Fe₇Si₂O₁₂ (C2/c, #15) | r2SCAN | average volume per atom 10 A^3/atom
Ru3CuPtNi7 (Pmmm) | PET-OMat-S (machine-learned potential) | average volume per atom 12 A^3/atom